DFT results

GaN, S at the N position next to a Ga vacancy (SN–VGa), net charge -2 e; r²SCAN (remark: such values missed their lab check, which had only other elements); initial-state Ga 2p binding-energy shift from the perfect crystal (mean over 3 atoms 2.7 Å from the defect's centre): -0.34 eV; initial-state Ga 2p binding-energy shift from the perfect crystal (one atom 3.1 Å from the defect's centre): -0.98 eV; initial-state Ga 2p binding-energy shift from the perfect crystal (mean over 3 atoms 3.2 Å from the defect's centre): -1.08 eV; initial-state Ga 2p binding-energy shift from the perfect crystal (one atom 3.3 Å from the defect's centre): -1.07 eV; initial-state Ga 2p binding-energy shift from the perfect crystal (mean over 2 atoms 3.6 Å from the defect's centre): -1.10 eV; initial-state Ga 2p binding-energy shift from the perfect crystal (mean over 2 atoms 3.8 Å from the defect's centre): -1.12 eV
AsGa, N at the As position next to Si at the Ga position (NAs–SiGa), net charge -1 e; r²SCAN (remark: such values missed their lab check, which had only other elements; one k-point can split like atoms by about 0.3 eV); initial-state Ga 2p binding-energy shift from the perfect crystal (mean over 2 atoms 2.9 Å from the defect's centre): -0.13 eV; initial-state Ga 2p binding-energy shift from the perfect crystal (one atom 3.0 Å from the defect's centre): -0.33 eV; initial-state Ga 2p binding-energy shift from the perfect crystal (mean over 2 atoms 4.1 Å from the defect's centre): -0.45 eV; initial-state Ga 2p binding-energy shift from the perfect crystal (mean over 2 atoms 4.2 Å from the defect's centre): -0.31 eV; initial-state Ga 2p binding-energy shift from the perfect crystal (mean over 2 atoms 4.8 Å from the defect's centre): 0.08 eV; initial-state Ga 2p binding-energy shift from the perfect crystal (one atom 4.9 Å from the defect's centre): -0.47 eV
monoclinic Ga2O3, C at the O position next to interstitial H (C_{O}–H_{i}), +1 charge state, on the oxygen site with 3 gallium neighbors between 1.84 and 1.94 Å; r²SCAN (remark: such values missed their lab check, which had only other elements); initial-state Ga 2p binding-energy shift from the perfect crystal (one atom 3.4 Å from the defect's centre): 0.01 eV; initial-state Ga 2p binding-energy shift from the perfect crystal (one atom 3.5 Å from the defect's centre): 0.62 eV; initial-state Ga 2p binding-energy shift from the perfect crystal (one atom 3.8 Å from the defect's centre, the lower in value of 2 sorts there): 0.54 eV; initial-state Ga 2p binding-energy shift from the perfect crystal (one atom 3.8 Å from the defect's centre, the higher in value of 2 sorts there): 0.68 eV